Simulation summary

We ran HSE06+D3 on monoclinic NbSe2Br2 (C2/m) and found that its calculated VBM–CBM gap is 1.89 eV. We ran HSE on monoclinic SrYCuS3(010) surface (P2_1/m) (slab thickness = 7.7 Å) and found that its calculated VBM–CBM gap is 2.85 eV. We ran GGA-PBEsol on the (010) surface of roterbärite (CuPdBiSe3) (slab thickness = 4.0 Å) and found that its calculated VBM–CBM gap is 0.25 eV. Experimentally, bulk Au2Al (phase not stated) has a band gap of 0 eV (metallic, no gap). When the (001) surface of Au2Al (Pnma) (4.4 Å film) is calculated with HSE, the calculated VBM–CBM gap is 0.00 eV. We ran HSE on tetragonal Fe2AgAl3 (P4/mmm) and found that its calculated VBM–CBM gap is 0.00 eV. We ran GGA-PBEsol on a (10-10) film of La3Pd6Zn2Al (about 10 Å thick (on the ordered crystal's own axes)) and found that its calculated VBM–CBM gap is 0.00 eV. We ran HSE on tetragonal Fe5GaAl4(110) surface (P4/mmm) (slab thickness = 8.1 Å) and found that its calculated VBM–CBM gap is 0.00 eV. When tetragonal Ti2Ge(001) surface (I4/mmm) (slab thickness = 14.3 Å) is calculated with GGA-PBEsol, the calculated VBM–CBM gap is 0.00 eV. We ran HSE on TaCo2Al5 (I4/mmm) and found that its calculated VBM–CBM gap is 0.00 eV. When rhombohedral Nb2NiAl3 (R-3m) is calculated with GGA-PBEsol, the calculated VBM–CBM gap is 0.00 eV. When HBiSe2O6 (Cmc21) is calculated with HSE12, the calculated VBM–CBM gap is 5.26 eV. When orthorhombic Ta2Rh2GaAl (Amm2) is calculated with HSE, the calculated VBM–CBM gap is 0.00 eV.